Formula, Symmetry, Theory, Computed Eg [eV]
GaNbO4, I41/a, DFT-HSE06, 4.14
Ni2WO4(O2), Pbcn, r2SCAN+U, 2.99
AlMoO3(PO4), P21/c, r2SCAN+rVV10, 3.73
Mn2O2(SO4), R3m, r2SCAN+U, 0.00